Computed values

rhombohedral HfTi4C2N3 (space group R3m)
functional: r2SCAN meta-GGA
density of electronic states g(E) within roughly 0.2 eV on either side of the Fermi level: 0.276 states/eV per atom

cubic Pd (space group Fm-3m), P = 1.5 GPa
functional: DFT (PBE)
density of electronic states g(E) within roughly 0.2 eV on either side of the Fermi level: 2.246 states/eV per atom
mean Fermi velocity ⟨vF⟩: 2.792 10⁵ m/s